An In atom (bonded to 5 O; 2.62 Å from the defect) at an O vacancy (charge +2; the missing O was bonded to 2 In and 1 Ga; nearest metals In at 2.2 Å, Ga at 2.3 Å, In at 2.6 Å, In at 3.0 Å and Ga at 3.4 Å) in a-InGaZnO (In:Ga:Zn = 3:2:1) was studied in LAK on r²SCAN geometries (remark: such values missed their lab check, which had only other elements; a learned potential made the glass), where its quadrupole coupling constant C_Q of ¹¹⁵In equals -506 MHz. Shear displacement of 1/3[$\bar{1}$2$\bar{1}$0] across the (10$\bar{1}$1) slip plane in Cd in P6$_{3}$/mmc, no. 194 was studied in r²SCAN, where its slip vector magnitude equals 2.962 Å.